First-principles data

## h-BN, +2.4% [11-20]/[0001] shear strain
GW (G0W0@r²SCAN) results
calculated band gap: 6.04 eV
measured: unstrained BN (hexagonal, P63/mmc): band gap 6.5 eV (approximate)

## triclinic Bi3In4S4Sb [P1]
DFT (LDA) results
remark: doubtful: it includes the strain energy of another functional's geometry
formation energy referenced to the C2/m phases of InSbS and InBiS: -0.026 meV atom⁻¹